Calculated properties

r2SCAN run on WAlC2 [P63/mmc] finished: ratio of the second-greatest to the greatest of the three principal plasma energies = 0.93, share of sunlight that a flat surface absorbs = 58 %, transmittance of daylight through a film 10 nm thick = 61 %, plasmonic quality −ε1/ε2 at 633 nm = 0.00, reflectance at 633 nm = 25 %, contrast of the reflectance between polarisations at 633 nm = 2 points
r²SCAN, with independent particles run on AgIn2 [Fm-3m] finished: film's extinction coefficient k at 193 nm = 1.50, film's refractive index n at 193 nm = 0.63, thickness for an optical density of 3 at 193 nm = 78 nm